{"formula": "ordered Ta0.25Nb0.75Se2", "sg": "R-3m, #166", "xc": "r2SCAN+rVV10", "remark": "doubtful: it includes the strain energy of another functional's geometry", "mixing energy relative to TaSe2 and NbSe2 in the R-3m structure [meV atom⁻¹]": -1.799}